ordered Ba$_{0.5}$Ca$_{0.5}$N$_{6}$ [Pm] by vdW-DF (remark: doubtful: the cell and its end members may not have kept one structure) => mixing enthalpy with respect to P21/m BaN$_{6}$ and P21/m CaN$_{6}$ 20.27 meV atom⁻¹